{"formula": "monoclinic hafnium oxide", "sg": "P2_1/c, No. 14", "case": "(Ba_Hf + Zr_Hf) complex, charge -1, spin 1/2, about C1 symmetry, nucleus: O with 3 Hf at 2.05 to 2.12 Å, 2.66 Å from the atom with the most spin", "xc": "DD-PBE0 on HSE06 geometries", "remark": "this charge is never the stable one", "¹⁷O isotropic hyperfine coupling constant [MHz]": -5.85, "axial component of the ¹⁷O hyperfine tensor, (A∥ − A_iso)/2 [MHz]": -4.11, "eQV_zz/h at the ¹⁷O nucleus [MHz]": -0.68, "Voronoi spin population of the atom [electrons]": 0.023}
{"formula": "α-alumina", "case": "(Hf_Al + V_Al) complex, charge -3, spin 1/2, about C1 symmetry, nucleus: O with 3 Al at 1.84 to 1.91 Å and 1 Hf at 2.11 Å, 2.11 Å from the atom with the most spin", "xc": "PBEsol on HSE06 geometries", "¹⁷O isotropic hyperfine coupling constant [MHz]": 3.77, "axial component of the ¹⁷O hyperfine tensor, (A∥ − A_iso)/2 [MHz]": -5.42, "eQV_zz/h at the ¹⁷O nucleus [MHz]": 2.51, "Voronoi spin population of the atom [electrons]": 0.072}
{"formula": "monoclinic ZrO2", "sg": "P21/c", "case": "F on O's site next to Y on Zr's site, charge +1, spin 1/2, on the O site with 3 Zr at a mean 2.09 Å, about C1 symmetry, nucleus: O with 3 Zr at 2.05 to 2.18 Å, 2.82 Å from the atom with the most spin", "xc": "r2SCAN on HSE06 geometries", "remark": "in a test radical the isotropic part was over 25% off the all-electron value", "¹⁷O isotropic hyperfine coupling constant [MHz]": -10.2, "axial component of the ¹⁷O hyperfine tensor, (A∥ − A_iso)/2 [MHz]": -9.88}